Simulation summary

Cl-terminated Si(100)-(2×1) (one Cl per dimer atom), one impact of a neutral 35 eV Ar atom, incident along the normal, on a line that passes 1.91 Å from Si 1.2 Å below the top and 0.14 Å from Si 2.5 Å below the top, slab at 0 K, at the moment of the greatest force on the projectile by r2SCAN+rVV10 on r2SCAN geometries (remark: not checked against measurements; one trajectory, not a mean) → PE vs. resting slab + distant projectile 17.99 eV
Pt(111) without adsorbates, one impact of a neutral 6.8 eV Xe atom, polar angle of incidence 30°, impact parameters of 0.68 Å and 1.95 Å with respect to two first-layer Pt atoms, surface temperature 0 K, evaluated when the force on the projectile peaks by RPBE on r2SCAN geometries (remark: not checked against measurements; one trajectory, not a mean) → PE vs. resting slab + distant projectile 4.98 eV
W(100) without adsorbates, one impact of a neutral 25 eV He atom, incident along the normal, on a line that passes 0.81 Å from W at the top and 1.67 Å from W 1.5 Å below the top, slab at 0 K, at the moment of the greatest force on the projectile by PBEsol on r2SCAN geometries (remark: not checked against measurements; one trajectory, not a mean) → PE vs. resting slab + distant projectile 21.02 eV